- trigonal Ag4CuIn3 in P3m1, (11-20) surface, 6.1 Å film: DFT (LDA) vacuum work function 4.31 eV